Calculated properties

| Compound | Space group | System | Functional | Remark | Result |
|---|---|---|---|---|---|
| SnSi3C4 | Amm2 | - | GGA-PBE | - | hole effective mass (harmonic mean over directions) 0.458 m0 |
| CdCsF₂I | Pmmm | -0.5% biaxial strain in the (001) plane | GGA-PBE | - | hole effective mass (harmonic mean over directions) 0.715 m0; total energy per atom referenced to zero strain 0.123 meV per atom; mean in-plane normal stress in the tension-positive convention -0.322 GPa |
| Cd$_2$Zn$_2$S$_3$Se | P3m1, trigonal | - | GGA-PBEsol | - | hole effective mass (harmonic mean over directions) 0.381 m0 |
| ideal beta-cristobalite GeO$_2$ | Fd$\bar{3}$m, cubic | - | GLLB-SC | doubtful | hole effective mass (harmonic mean over directions) 1.482 m0 |
| Pb2BiNbO6 | Pmm2 | - | GGA-PBEsol | doubtful | hole effective mass (harmonic mean over directions) 1.500 m0 |
| CsLi$_3$S$_2$ | P$\bar{3}$m1, trigonal | -2% biaxial strain in the (0001) plane | PW91 | - | hole effective mass (harmonic mean over directions) 2.490 m0 |
| rock-salt LiF | - | +1.6% uniaxial strain along [001], other dimensions held | r²SCAN+D4 | doubtful | hole effective mass (harmonic mean over directions) 2.509 m0 |
| K$_3$AgCr$_2$O$_8$ | P$\bar{3}$m1, trigonal | - | PBE+U | doubtful | hole effective mass (harmonic mean over directions) 5.387 m0 |
| zinc-blende AlAs | F$\bar{4}$3m, cubic | at 3 GPa | GGA-PBEsol | - | hole effective mass (harmonic mean over directions) 0.246 m0 |
| Ge3Si3N8 | Pm | -1% biaxial strain in the (001) plane | GGA-PBE | doubtful | hole effective mass (harmonic mean over directions) 1.340 m0 |
| InGa$_2$AlO$_6$ | Cm, monoclinic | at 3 GPa | PW91 | doubtful | hole effective mass (harmonic mean over directions) 4.979 m0 |
| RbSrBr$_2$I | P4/mmm, tetragonal | - | MS2 | doubtful | hole effective mass (harmonic mean over directions) 1.664 m0 |